First-principles data

## Si(001)-(2×1):H surface (termination intact outside the sites involved), band of the symmetric Ge-H stretch of GeH3 bonded to Ge (one mode per cell) at the reacting site before the step GeH3* → GeH* + H2(g) (at the two atoms of one dimer (Ge-GeH3 and Ge-H)), 2.4 nm² per periodic cell
r²SCAN+rVV10 results
average bond length for the stretching mode: 1.529 Å
longitudinal interatomic force constant (Cartesian IFC) of the bond: 15.8 eV/Å²

## α-cristobalite SiO₂(101) surface with 4.9 single silanol groups per nm², band of the Hf-O stretch of OH bonded to Hf (one mode per cell) at the reacting site before the step Hf-O-H* + SiH3(NiPr2) → Hf-O-SiH3* + HNiPr2 (earlier: HfCl4 binds at O-H and loses Cl as HCl, then H2O replaces the grafted group's Cl with OH, releasing HCl (three times)), 1.6 nm² per periodic cell
DFT (PBEsol) results
average bond length for the stretching mode: 1.914 Å